Simulation summary

Within DFT-LDA, CN₅Ta₆ (P3̄1m, #162) is found to have a volume per atom of 10.4 Å³/atom. ordered CaBr₃.₅Cl₀.₅ (P1, #1) was studied in DFT (PBEsol), where its volume per atom equals 30.1 Å³/atom. AlAs₅B₄ (R3m, #160) was studied in GFN1-xTB (tight binding), where its volume per atom equals 14.6 Å³/atom. Ti3Fe2Pd (P4/mmm) was studied in HSEsol, where its volume per atom equals 13.2 Å³/atom. Sr2Ir2AlSi (P4mm) was studied in hybrid DFT (HSE06), where its volume per atom equals 23.8 Å³/atom. BaInPt₄ (F4̄3m, #216) was studied in hybrid DFT (HSE06), where its volume per atom equals 19.6 Å³/atom. Within SevenNet-l3i5 (machine-learned potential), Ca₃SeSi₃ (Cmmm, #65) is found to have a volume per atom of 31.0 Å³/atom. Within DFT (r2SCAN), Hg2ZnSeTe2 (Imm2) (at 6 GPa) is found to have a volume per atom of 28.0 Å³/atom.